DFT results

Q: What does DFT (r2SCAN) give for SmSc(BO₃)₂ in R-3?
A: The density is 4.60 g/cm³ and the energy above the lowest-energy combination of other phases is 13 meV per atom.

Q: What does hybrid DFT (HSE06) give for Ga₂TeS₂ in I4₁md?
A: The calculated band-gap energy is 3.01 eV.